Simulation summary

W(110) surface, bare before 14.2 O per nm² were added, one impact of a neutral 15 eV Ar atom, incident along the normal, aimed at a point 0.1 Å from the middle of the widest gap between the top atoms, on a line that passes 1.47 Å from O 1.2 Å above the top and 1.59 Å from O 1.2 Å above the top, slab at 0 K | r²SCAN molecular dynamics (remark: not checked against measurements; one trajectory, not a mean) | reflected Ar kinetic energy 6.31 eV | E_f/E_i of the scattered Ar 42.1 % | polar exit angle θ_f of scattered Ar, measured from the normal 14 ° | angle between the incident and final velocities of the scattered Ar 166 °